## CaIn2Si2 (P4mm), +1% uniaxial strain along [001]
PBE+D3(BJ) results
volume: 27.6 Å³ per atom

## Sc2GeSiO7 (Cm), lattice fixed to that of In2GeSiO7
GGA-PBEsol results
calculated band gap: 4.21 eV